crystal, symmetry, case, functional, remark, result
Sc2ZrIn, P4/mmm, -2% biaxial strain in the (001) plane, DFT (LDA), doubtful, strain energy 3.930 meV atom⁻¹
gallium arsenide, -, +4.5% [001] uniaxial strain, GFN1-xTB (tight binding), -, strain energy 8.750 meV atom⁻¹; uniaxial stress (tension positive) 2.706 GPa
BaPdO3, No. 186, -1.2% [11-20] uniaxial strain, PET-OMat-S (machine-learned potential), -, strain energy 0.658 meV atom⁻¹; uniaxial stress (tension positive) -1.140 GPa
Mg2HgZn2Se5, No. 160, "uniaxially strained by +3% along [11-20], zero transverse strain", PET-OMat-S+D3(BJ) (machine-learned potential), -, strain energy 5.525 meV atom⁻¹; uniaxial stress (tension positive) 2.276 GPa
LaTaO4, Cmc21, -1% uniaxial strain along [010], DFT (r2SCAN), -, strain energy 0.508 meV atom⁻¹; uniaxial stress (tension positive) -1.199 GPa
BaAg2Br8, No. 97, "uniaxially strained by +2% along [110], zero transverse strain", DFT-PBEsol, -, strain energy 1.163 meV atom⁻¹; uniaxial stress (tension positive) 0.573 GPa
Zn4S3Te, No. 160, -4.5% [0001] uniaxial strain, Stillinger-Weber (force field), -, strain energy 15.16 meV atom⁻¹; uniaxial stress (tension positive) -4.941 GPa
rutile germanium dioxide, No. 136, +1.6% [001] uniaxial strain, DFT (LDA), -, strain energy 3.021 meV atom⁻¹; uniaxial stress (tension positive) 6.231 GPa